Crystal; Space group; Theory; Result
Li3N8O8Zr12; R-3m, rhombohedral; r²SCAN; B_0 138 GPa
Gd3NTe3 (11-1) surface; P2_1/c, monoclinic; r²SCAN+rVV10; ionization potential 5.09 eV